First-principles data

At the phonons alone in r²SCAN, at 300 K level, TcIrSi$_2$ (Fm$\bar{3}$m, #225) shows an electronic mean free path ℓ at T = 300 K calculated with r²SCAN of 35.5 nm.